Task: estimate the HSE06 result for Au on Si's site next to Sn on Si's site in diamond cubic Si (Fd-3m) (charge +1, spin 1, about C3v symmetry, nucleus: Si with 4 Si at 2.34 to 2.36 Å, 3.91 Å from the atom with the most spin, mean of 6 alike) (remark: the ground state is unsure; the isotropic part lacks core polarization).
Answer: ²⁹Si Fermi contact term -2.77 MHz and ²⁹Si anisotropic hyperfine parameter b (with A∥ = a + 2b) -2.05 MHz

Task: estimate the HSE06 result for a Be substitutional on C in 4H-SiC (4H polytype, charge -1, spin 1/2, on the quasi-cubic site of C, about Cs symmetry, nucleus: Si with 4 C at 1.88 to 1.90 Å, 4.76 Å from the atom with the most spin, mean of 2 alike) (remark: rough, as it's sensitive to the k-mesh; the isotropic part lacks core polarization).
Answer: ²⁹Si Fermi contact term -3.22 MHz and ²⁹Si anisotropic hyperfine parameter b (with A∥ = a + 2b) -2.71 MHz